First-principles data

According to ωB97X-D3(BJ), the exchange reaction HfH₂I₂(g) + AlH₃(g) → HfH₃I(g) + AlH₂I(g) has a d(Hf–H) of the new bond in the first product of 1.84 Å, a Mayer bond index for the Hf-H bond formed in the first product of 0.97, a net atomic charge of Hf in the first product by Hirshfeld partitioning of 0.66 e, a new Al–I bond length in the second product of 2.45 Å, a MBO of the newly formed Al–I bond in product 2 of 1.20 and a Hirshfeld charge of the aluminum atom in the second product of 0.46 e.
According to ωB97X-D3(BJ), the exchange reaction HfH(CH₃O)₃(g) + SiH₄(g) → HfH₂(CH₃O)₂(g) + SiH₃OCH₃(g) has a d(Hf–H) of the new bond in the first product of 1.87 Å, a Mayer bond index for the Hf-H bond formed in the first product of 0.95, a net atomic charge of Hf in the first product by Hirshfeld partitioning of 0.74 e, a new Si–O bond length in the second product of 1.65 Å, a MBO of the newly formed Si–O bond in product 2 of 1.13 and a Hirshfeld charge of the silicon atom in the second product of 0.38 e.